{"formula": "Mn(CO)3⁻ + CO channel of dissociative attachment to Mn(CO)4 in the gas phase", "xc": "ωB97M-V//ωB97X-D3(BJ)", "remark": "not checked against measurements; the double hybrid and the other functionals disagree; a ground state's spin is unsure; spin-contaminated", "thermochemical reaction threshold ΔE(0 K) [eV]": -0.06}
{"formula": "gas-phase dissociative ionization e⁻ + Ga(allyl)3 → Ga(allyl)2⁺ + allyl + 2 e⁻", "xc": "r²SCAN-D4//ωB97X-D3(BJ)", "remark": "not checked against measurements", "thermochemical reaction threshold ΔE(0 K) [eV]": 8.15}